Simulation summary

According to a mean-field microkinetic model on r2SCAN+rVV10//rev-vdW-DF2 (worse than guessing on published processes), the Ir(EtCp)(CO)2/purge/HCOOH/purge cycle for thermal ALD of Ir on Ir(111) (doses: 10 Pa for 2 s then 100 Pa for 10 s, with 5 s purges) (remark: this model missed its lab check; the precursor already loosens a ligand as it lands; the model has no sink for the precursor's carbon, so any that stays limits growth; self-limited growth, with solid C favoured; may be a numerical spike) has a net Ir GPC at 400 °C of 0.16 atoms/nm².
According to a mean-field microkinetic model on rev-vdW-DF2 (worse than guessing on published processes), thermal ALD of IrSi on Si-terminated IrSi(011) (axes b < a < c) from Ir(acac)(CO)2, then SiH2Cl2 (doses: 10 Pa for 2 s then 100 Pa for 10 s, with 5 s purges, acac: acetylacetonate) (remark: this model missed its lab check; growth from the precursor alone may be false; the precursor already loosens a ligand as it lands; the model has no sink for the precursor's carbon, so any that stays limits growth; some by-products' volatility is assumed; saturation is unsure, as dense layers rebuild the surface; self-limited growth) has a net Ir GPC at 300 °C of 5.8 atoms/nm² and a net Si GPC at 300 °C of 6.0 atoms/nm².